First-principles data

Compound	Symmetry	Case	Functional	Remark	Result
Al	Fm-3m	cleavage through a sheet of Os on Al sites in the (111) plane, 3.63 Os per nm² or 1 per 4 primitive cells of the plane, neutral cell, cut between atomic planes 2.30 Å apart	r²SCAN	not checked against measurements	change in unrelaxed cleavage energy per Os atom with respect to the pristine crystal 0.82 eV; ideal cleavage strength (rigid separation) 17.6 GPa; relative change in maximum cleavage stress compared with the pristine crystal 29.0 %
the reaction CH3O* → HCHO* + H* on Al-terminated γ-TiAl(110)	-	-	harmonic transition-state theory on r2SCAN+rVV10//rev-vdW-DF2	the same calculation in rev-vdW-DF2 missed its lab check on barriers; the slab's lower magnetic state isn't used	log10 k_f(200 °C) in s⁻¹ -2.2; log10 k_f(300 °C) in s⁻¹ 0.2; log10 k_f(400 °C) in s⁻¹ 1.9; log10 of the backward rate constant in site⁻¹ s⁻¹ at 300 °C and unit coverages -0.8
gas-phase reaction VMe4 + NH3 → VMe3(NH2) + CH4	-	-	transition-state theory on PBE0-D3(BJ)	not checked against measurements; the barrier from the reactants' complex may be much higher	log10 of the effective first-order rate constant in s⁻¹ for 100 Pa of coreactant at 200 °C -4.7; log10 of the effective first-order rate constant in s⁻¹ for 100 Pa of coreactant at 300 °C -3.5; log10 of the effective first-order rate constant in s⁻¹ for 100 Pa of coreactant at 400 °C -2.6
reaction Rh(acac)(CO)2* → Rh(CH3C(O)CHC(CH2)O)(CO)2* + H* on Rh(111) precovered with 5.1 O per nm²	-	1.57 nm² cell, acac: acetylacetonate	harmonic transition-state theory on RPBE//rev-vdW-DF2	may be too fast, as any rise to the separated fragments isn't counted; the reactant is unbound in this method, so this means little	log10 k_f(200 °C) in s⁻¹ 6.0; log10 k_f(300 °C) in s⁻¹ 7.1; log10 k_f(400 °C) in s⁻¹ 7.9
the aqueous cleavage of the Si-Si bond of SiH2-Si on an edge of a ten-atom cage cut from silicon and capped with H, as on a (100) face (a cluster model of silicon) by OH⁻	-	3 further explicit waters, etchant at 1 mol/L, an alternative to the lowest path found, direct path with no adduct	ωB97M-V/SMD//B3LYP-D4	this method missed its lab check	effective activation Gibbs energy at 25 °C (maximum rise above the lowest preceding minimum, reactants included) 65.8 kJ mol⁻¹
α-SnO	P4/nmm, tetragonal	lithium-for-tin substitution, dopant-favourable growth limit, (Δμ_Li, Δμ_Sn) = (-1.95, 0) eV with respect to the elements	r2SCAN+rVV10 with HSE06 band edges	an unsure finite-size correction; not checked against measurements	formation energy at the VBM for charge state -1 0.62 eV; formation energy (E_F = E_g/2) 0.48 eV
gas-phase dissociative electron attachment e⁻ + iPr-fmd → (CH3)2CHNCH⁻ + NiPr	-	parent molecule: the neutral radical of the N,N'-diisopropylformamidinato ligand	B2GP-PLYP-D3(BJ)//ωB97X-D3(BJ)	not checked against measurements	thermochemical reaction threshold ΔE(0 K) 2.97 eV
a-Ga-Zn-O (cation ratio Ga:Zn = 2:1)	-	O atom (neighbours Zn at 1.87 Å (which has 5 O), Zn at 1.89 Å (4 O), Zn at 1.93 Å (4 O); 2.31 Å from the defect) at interstitial H (charge 0; as H on metal; nearest metals Zn at 1.8 Å, Zn at 1.9 Å, Zn at 2.8 Å, Zn at 3.1 Å and Ga at 3.3 Å)	LAK on r2SCAN geometries	a learned potential made the glass; this form is never the stable one in HSE06	isotropic component of the ¹⁷O hyperfine tensor -69.0 MHz; smallest-magnitude principal component of the oxygen-17 hyperfine interaction -33.0 MHz; intermediate-magnitude principal component of the oxygen-17 hyperfine interaction -34.0 MHz; ¹⁷O hyperfine tensor eigenvalue of greatest magnitude -139 MHz
supported Au_5 cluster on bare c-TaN(100) with a distorted substrate	-	most stable three-dimensional or standing geometry	GGA-PBEsol	the thin slab's layers came apart, and that gain counts as binding; a soft, vacancy-free slab, unlike the real crystal	minimum Au–Au distance within the cluster 2.76 angstrom; nearest-neighbor distance to a surface Ta atom 2.70 angstrom; net Bader charge of the cluster -2.02 e; net spin magnetization of the cluster by Hirshfeld partitioning 0.0 Bohr magnetons; cluster adhesion energy referenced to the unrelaxed gas-phase cluster in its supported shape (positive means bound) 8.55 eV
a-InGaZnO4 (cooling rate 270 K/ps)	-	O atom (bonded to 1 In, 1 Ga and 1 Zn; to 2 In, 1 Ga and 1 Zn without the defect; 3.84 Å from the defect) at an O vacancy holding two H (charge 0; as two H on metals; the missing O was bonded to 2 Ga and 1 Zn; nearest metals Zn at 1.8 Å, Ga at 2.0 Å, Ga at 2.2 Å, In at 3.6 Å and Zn at 3.7 Å)	HSE06 on r2SCAN geometries	such values missed their lab check; a learned potential made the glass; includes a lasting rearrangement of the glass; the sign means little, as η is near 1	¹⁷O QCC (C_Q) -2.80 MHz
perovskite BaTiO3 with 1 Y and 1 Nb both substituting for Ti per 8 formula units	-	zero-stress geometry with Cm symmetry, lowest-energy atomic arrangement found, axes chosen so that a_pc ≤ b_pc ≤ c_pc	GGA-PBEsol	not checked against measurements	a-axis lattice constant 4.035 angstrom; cell parameter along the b axis 4.035 angstrom; c lattice parameter 4.112 angstrom; formula-unit volume 66.95 Å3; mean bridging-anion bond angle between neighbouring octahedra 171.1 °; maximum angular distortion of the unit cell from 90° 0.2 °
Zr adatom on pristine freestanding monolayer h-BN	-	-	HSE06+rVV10 on r2SCAN+rVV10 geometries	the same calculation in r2SCAN+rVV10 missed its lab check	E_b at the lowest-energy site, relative to the free atom (positive = bound) 1.11 eV; ΔE_TS for atom permeation, referenced to the gas-phase atom 4.49 eV